Computed values

Formula & Space group & System & Functional & Remark & Result \\
\hline
Mg6VFeO8 & P4/mmm & neutral V-on-Mg antisite (site 1 of 3), 32-atom cell & r2SCAN & - & net spin moment of the cell 16.45 μB; largest spin moment on one atom 3.458 μB \\
ordered GaTe0.25Se0.75 & P21/m & neutral selenium-on-gallium antisite (SeGa) (site 1 of 4), 32-atom cell & r2SCAN+rVV10 & - & net spin moment of the cell 1 μB; largest spin moment on one atom 0.371 μB \\
rutile NiF2 & P42/mnm & Cu substituting for Ni, 1 in 8 & N12 & - & net spin moment of the cell 0.999 μB; largest spin moment on one atom 1.578 μB \\
Ta-Ni-Zn compound TaNi14Zn & P4/mmm & neutral tantalum-on-nickel antisite (TaNi) (site 2 of 5), 32-atom cell & r2SCAN & doubtful & net spin moment of the cell 10.02 μB \\
Zr2N2Se & P63/mmc & Ge substituting for N, 1 in 16 & PBEsol & doubtful & net spin moment of the cell 0.439 μB; largest spin moment on one atom 0.073 μB \\
Hf2Ge3SiN8 & Cm & indium dopant on a germanium site (InGe) (3-fold site), 1 in 6 & r2SCAN+D3(BJ) & - & net spin moment of the cell 0.935 μB; largest spin moment on one atom 0.129 μB \\
CdZn4O5 & Imm2 & N substituting for O (next to 2 Cd and 2 Zn), 1 in 15 & r2SCAN & - & net spin moment of the cell 1 μB; largest spin moment on one atom 0.602 μB \\
triclinic CaSi2O5 & - & boron dopant on a silicon site (BSi) (site 2 of 5), 1 in 8 & r2SCAN & - & net spin moment of the cell 1 μB; largest spin moment on one atom 0.638 μB \\
ordered Rb1.5K0.5S & P-4m2 & phosphorus dopant on a sulfur site (PS), 1 in 8 & r2SCAN+D4 & - & net spin moment of the cell 1 μB; largest spin moment on one atom 0.742 μB \\
potassium sodium tantalum oxide K2NaTa3O9 & P-3m1 & neutral tantalum-site vacancy (VTa) (site 1 of 2), 45-atom cell & PBEsol & - & net spin moment of the cell 1 μB; largest spin moment on one atom 0.141 μB \\
ordered Cd0.6Zn0.4Te & Cm & gallium dopant on a cadmium site (GaCd) (site 3 of 3), 1 in 9 & LDA & doubtful & net spin moment of the cell 0.319 μB; largest spin moment on one atom 0.059 μB \\
CaCu3O4 & Cmmm & Sc substituting for Ca, 1 in 4 & PBEsol & doubtful & net spin moment of the cell 0.842 μB \\
La-Fe compound LaFe2 & Fd-3m & neutral oxygen in an interstitial position (O_i), 24-atom cell & r2SCAN & doubtful & net spin moment of the cell 32.77 μB \\
HfSn2S3Se3 & P3m1 & antimony dopant on a sulfur site (SbS) (site 2 of 3), 1 in 12 & rMS-RPBEl & doubtful: the moment doesn't fit the electron count, so bands are partly filled on this k-mesh & net spin moment of the cell 0.778 μB; largest spin moment on one atom 0.132 μB \\
strontium aluminum oxide SrAl2O4 & Ama2 & nitrogen dopant on an oxygen site (NO) (site 1 of 3), 12.5% N & r2SCAN & - & net spin moment of the cell 1 μB; largest spin moment on one atom 0.619 μB \\
iron cobalt germanide FeCo6Ge & P-6m2 & neutral iron-on-cobalt antisite (FeCo) (site 1 of 2), 24-atom cell & r2SCAN & - & net spin moment of the cell 39.18 μB; largest spin moment on one atom 2.945 μB \\
stannite Cu2ZnGeS4 & - & cobalt dopant on a germanium site (CoGe), 1 in 4 & AM05 & doubtful: the moment doesn't fit the electron count, so bands are partly filled on this k-mesh & net spin moment of the cell 2.194 μB; largest spin moment on one atom 1.686 μB \\
CuZn3InS5 & P1 & Cl substituting for S (site 2 of 10), 10% Cl & LDA & doubtful & net spin moment of the cell 0.447 μB; largest spin moment on one atom 0.212 μB \\
CsMnO6At & P312 & neutral lithium in an interstitial position (Li_i), 27-atom cell & PBEsol+SOC & - & net spin moment of the cell 7.99 μB; largest spin moment on one atom 2.457 μB; largest orbital moment on one atom, in size 0.029 μB \\
Zr3GeO8 & I-42m & Ca substituting for Zr (8-fold site), 1 in 6 & DD-r2SCANH & - & net spin moment of the cell 2 μB; largest spin moment on one atom 0.378 μB \\
ZnSnGe2O7 & C2 & neutral zinc-on-germanium antisite (ZnGe), 33-atom cell & PBEsol & - & net spin moment of the cell 2 μB; largest spin moment on one atom 0.334 μB \\
Al3PAs2 & P63mc & silicon dopant on an arsenic site (SiAs) (site 1 of 2), 1 in 16 & PBEsol & doubtful: the moment doesn't fit the electron count, so bands are partly filled on this k-mesh & net spin moment of the cell 0.556 μB; largest spin moment on one atom 0.115 μB \\
antiferrodistortive SrTiO3 & - & lanthanum dopant on a strontium site (LaSr), 1 in 8 & r2SCAN & doubtful & net spin moment of the cell 0.469 μB; largest spin moment on one atom 0.049 μB \\
potassium copper iridium hydride K2CuIrH6 & P-3m1 & neutral copper-site vacancy (VCu), 60-atom cell & r2SCAN & - & net spin moment of the cell 1 μB; largest spin moment on one atom 0.294 μB \\